DFT results

a-Si3N4 slab terminated by NH2 (4.3 nm⁻²) and NH (4.3 nm⁻²), reaction [C2H2N3]* + Ru(EtCp)2 → EtCp* + [C2H2N3]Ru(EtCp) (Ru(EtCp)2 = bis(ethylcyclopentadienyl)ruthenium) at a full inhibitor layer of 1,2,4-triazole (bound by triazole + NH2* → C2H2N3* + NH3; 3.4 per nm²), less one molecule per cell,, slab cell with a surface area of 1.16 nm²; HSE06-D3(BJ)//r2SCAN+rVV10 (remark: not checked against measurements; from a constrained structure, not a true saddle; its edge-sharing tetrahedra may be unusually reactive; one patch of a glass that a learned potential made; the slab has a lower form); ΔE‡ relative to the separated reactants 4.80 eV; activation barrier from the adsorbed state 5.93 eV